Computed values

When a full inhibitor layer of butylamine (bound by BuNH2 → C4H11N*) on amorphous Si3N4 with 4.3 NH2 and 4.3 NH per nm² (1.16 nm² cell, 1.7 molecules per nm²) is calculated with rev-vdW-DF2//r2SCAN+rVV10 (remark: r2SCAN+rVV10 missed its lab check on layers' densities and losses; another form might fill its gaps; one patch of a glass that a learned potential made; sensitive to the site; the slab has a lower form), the average reaction energy per molecule is -0.79 eV and the energy change on re-adsorption of the most loosely bound inhibitor molecule is -0.63 eV.
When a full inhibitor layer of imidazole (bound by imidazole → C3H3N2* + ½ H2) on bare TiN(100) (1.78 nm² cell, 3.9 molecules per nm²) is calculated with RPBE//r2SCAN+rVV10 (remark: r2SCAN+rVV10 missed its lab check on layers' densities and losses), the average reaction energy per molecule is 0.20 eV and the energy change on re-adsorption of the most loosely bound inhibitor molecule is 0.63 eV.
We ran rev-vdW-DF2//r2SCAN+rVV10 on a full inhibitor layer of phenylphosphonic acid (bound by PhPO3H2 → PC6H6O3* + ½ H2) on clean copper (111) surface (1.48 nm² supercell, coverage of 4.7 molecules/nm²) (remark: r2SCAN+rVV10 missed its lab check on layers' densities and losses) and found that its average reaction energy per molecule is -1.37 eV and its energy change on re-adsorption of the most loosely bound inhibitor molecule is -1.10 eV.
We ran r2SCAN+rVV10 on a full inhibitor layer of FC6H4NH2 (bound by FC6H4NH2 → C6H5NF* + ½ H2) on clean tungsten (110) surface (1.48 nm² supercell, coverage of 2.7 molecules/nm²) (remark: this method missed its lab check on layers' densities and losses) and found that its average reaction energy per molecule is -2.68 eV and its energy change on re-adsorption of the most loosely bound inhibitor molecule is -2.34 eV.